DFT results

1. lithium nickel silicate(010) surface (Pmn21): r²SCAN γ_surf 0.54 J/m^2
2. Ge2V2O7 (C2/c): r²SCAN+U total magnetic moment per atom 0.00 μB/atom